Simulation summary

reaction Ru(acac)2* + O* → Ru(acac)* + CH3C(O)2CHC(CH3)O* on Ru(10-15), acac: acetylacetonate by r2SCAN+rVV10//rev-vdW-DF2 (remark: the same calculation in rev-vdW-DF2 missed its lab check; a much lower path may exist) => E_act vs. separately adsorbed reactants 2.51 eV